monoclinic ScInS3 (space group P2_1/m, No. 11), n-type carriers
functional: HSE06 + spin-orbit coupling
Seebeck coefficient at 600 K and a carrier concentration of 1e+18 cm⁻³: -683 μV K⁻¹
Seebeck coefficient at 600 K and a carrier concentration of 1e+19 cm⁻³: -485 μV K⁻¹
Seebeck coefficient at 600 K and a carrier concentration of 1e+20 cm⁻³: -291 μV K⁻¹
Seebeck coefficient at 600 K and a carrier concentration of 1e+21 cm⁻³: -120 μV K⁻¹

rhombohedral CdZnSeS (space group R3m, No. 160), n-type carriers
functional: r2SCAN + spin-orbit coupling
Seebeck coefficient at 600 K and a carrier concentration of 1e+18 cm⁻³: -338 μV K⁻¹
Seebeck coefficient at 600 K and a carrier concentration of 1e+19 cm⁻³: -158 μV K⁻¹
Seebeck coefficient at 600 K and a carrier concentration of 1e+20 cm⁻³: -51 μV K⁻¹